Simulation summary

Crystal	Space group	System	Theory	Remark	Result
free-standing 2H-WSe<sub>2</sub> monolayer with Mg at the W site	-	-	r2SCAN+rVV10 with spin–orbit coupling	such values missed their lab check	(2−/−) CTL above the VBM 1.60 eV; (2−/−) CTL below the CBM -0.19 eV; vacuum-referenced (-1/-2) charge transition level -3.49 eV
chlorinated monoclinic HfO<sub>2</sub>(-111) slab with a terminal Cl density of 2.3 nm⁻² and a bridging Cl density of 6.9 nm⁻²	-	(dimethylamino)trimethylsilane adsorbed, 1.31 nm² cell	r2SCAN+rVV10	includes the strain of a crowded layer	difference in cell dipole moment, after minus before adsorption (positive if its positive end points outward) 0.12 e Å; shift in the adsorption energy due to zero-point vibrations 0.03 eV; adsorption entropy from harmonic vibrational frequencies at 250 °C and 1 bar -175 J/(mol K)
one Li atom on free-standing monolayer 1H-MoSe2 with one Se vacancy in the upper face	-	where it lands from above, in a periodic sheet of 80 atoms	HSE06+rVV10 on r2SCAN+rVV10 geometries	-	HOMO level, with the atom-side vacuum level as zero -5.22 eV; E<sub>LUMO</sub> − E<sub>vac</sub> (atom side) -4.02 eV
perovskite CaTiO3	-	(001) film clamped to the lattice of SrVO3, space group P21/m	r2SCAN+rVV10	not checked against measurements	energy cost of straining the stress-free cell 1.3 meV per formula unit; ⟨σ<sub>∥</sub>⟩ (tension positive) 1.1 GPa; misfit strain u<sub>m</sub> (biaxial, u<sub>m</sub> > 0 for tension) 0.25 %
a-InGaZnO<sub>4</sub> model prepared by cooling at 270 K/ps	-	O atom (bonded to 2 In and 1 Zn at 1.86 to 2.06 Å), defect-free, quenched sample 4	r2SCAN with semicore states	such values missed their lab check; a learned potential made the glass	¹⁷O NMR quadrupolar coupling parameter C_Q 5.34 MHz
gas-phase dissociative electron attachment e⁻ + SbCl2(OEt) → SbCl(OEt) + Cl⁻	-	-	B2GP-PLYP-D3(BJ)//ωB97X-D3(BJ)	not checked against measurements	thermochemical reaction threshold ΔE(0 K) 0.02 eV
beta-Ga<sub>2</sub>O<sub>3</sub>	C2/m, #12	Ga-site Fe, charge 0, spin 5/2, on the Ga site with 6 O at a mean 2.00 Å, about Cs symmetry, nucleus: Fe with 6 O at 1.96 to 2.12 Å, part of the defect and with the most spin	DFT-HSE06	transition-metal guests' couplings missed their lab check; the orbital term is left out, and may be large	isotropic ⁵⁷Fe hyperfine coupling constant A<sub>iso</sub> -20.8 MHz; b(⁵⁷Fe) in A∥ = a + 2b 0.08 MHz
SiO2 on Si3N4 (model 2)	-	Si atom (bonded to 1 O at 1.60 Å and 3 N at 1.71 to 1.76 Å; 1.1 Å into the amorphous Si3N4 from the interface) in a stack	HSE06 ΔSCF	atoms' shifts narrowly missed their lab check; one small model of the interface; the frozen core made Si's shifts 12% too large in test molecules	E<sub>B</sub> − ⟨E<sub>B</sub>⟩ for Si 2p (average taken inside the amorphous Si<sub>3</sub>N<sub>4</sub>) 0.23 eV
4H-SiC	-	complex of Si-site Ti and a native C interstitial, 4H polytype, charge 0, Cs symmetry, local vibrational mode: the 3rd highest of 3, mostly of atoms other than the defect's C, in a phonon gap	RPBE at r2SCAN's lattice	its lab check passed, but had no case like this	harmonic wavenumber 660 1/cm
pristine (110) facet of W	-	ordered monolayer of the carboxylic acid C13H10O2 (R-COOH → RCOO* + ½ H2, R = biphenyl-4-yl), 4.72 molecules per nm², 2 per cell	r2SCAN+rVV10 on rev-vdW-DF2 geometries	not checked against measurements	reaction energy per molecule relative to the uncoated surface and gas-phase molecules (negative = favorable) -2.99 eV; substrate workfunction (WF) before SAM deposition 5.01 eV
amorphous In-Ga-Zn-O (In:Ga:Zn = 2:3:1)	-	O atom (neighbours Ga at 1.84 Å (which has 4 O), Ga at 1.85 Å (4 O), In at 2.16 Å (4 O); 2.43 Å from the defect) at an O vacancy (charge +1; the missing O was bonded to 2 In and 1 Ga; nearest metals In at 2.3 Å, In at 2.4 Å, Ga at 2.9 Å, In at 3.0 Å and Zn at 3.4 Å)	LAK on r2SCAN geometries	not checked against measurements; a learned potential made the glass; it may ionize in a larger cell; this form is never the stable one in HSE06	isotropic hyperfine interaction constant of the ¹⁷O nucleus -118 MHz; smallest-magnitude principal value of the ¹⁷O hyperfine tensor -111 MHz; ¹⁷O hyperfine principal value (intermediate in magnitude) -111 MHz; ¹⁷O hyperfine coupling A<sub>zz</sub> (largest-magnitude principal value) -132 MHz
the third transition state in the aqueous cleavage of the Si-N bond of Si(NH2)2F-NHSiH3 (a cluster model of silicon nitride) by HF with acetic acid	-	3 further explicit waters, etchant at 1 mol/L, its parts already together, associative path; at this point: Si-O forms	ωB97M-V/SMD//B3LYP-D4	-	Wiberg bond index (WBI) for the Si-N bond to the departing group 0.78; IAO partial charge of the central Si 1.90 e; net atomic charge of the leaving N from IAO population analysis -1.20 e; Wiberg bond index of the forming Si–O bond 0.07
a free-standing (010) film of 6 cation layers cut from monoclinic (P21/c) Hf0.5Zr0.5O2	-	Hf and Zr in alternate planes, 2×1 cell, bare	one-shot HSE06 on r2SCAN+rVV10 orbitals and geometries	not checked against measurements	γ<sub>surf</sub> (mean of both faces) 1.36 J m-2; relative energy with the bulk monoclinic (P21/c) phase set to zero 374.5 meV per cation
polar Pca2₁ HfO<sub>2</sub> containing La on 6.25% of cation sites together with compensating O-site vacancies on 1.56% of O sites	-	(111) film at +1% biaxial strain, one quasi-random Hf30La2O63 cell	r2SCAN+rVV10	-	Born effective charge Z* of La (average) 4.28 e; Born effective charge Z* of Hf (average) 5.18 e; Born effective charge Z* of O (average) -2.60 e
amorphous TiO<sub>2</sub> surface bearing 4.1 OH groups per nm²	-	dicarbonyl(methylcyclopentadienyl)(nitrosyl)molybdenum adsorbed, 1.46 nm² cell	optB88-vdW//r2SCAN+rVV10	not checked against measurements; one patch of a glass that a learned potential made	molecular ΔE<sub>ads</sub> (negative for binding) -1.12 eV
V<sub>2</sub>AlC	P6<sub>3</sub>/mmc, #194	Si diffusion by exchange with a vacancy, on Al's site, paired with a vacancy of Al	PBEsol on r2SCAN geometries	the same calculation in r2SCAN missed its lab check	diffusion activation energy at constant vacancy concentration 0.67 eV